| crystal | space group | system | method | remark | result |
|---|---|---|---|---|---|
| FeNiB2 | Pmn21 | (010) surface, 10.2 Å film | GGA-PBEsol | doubtful | electron work function 4.51 eV |
| Ba2SrTiMoO8 | R3m | - | GGA-PBE | doubtful | reciprocal of the direction-averaged inverse hole effective mass 1.549 m₀ |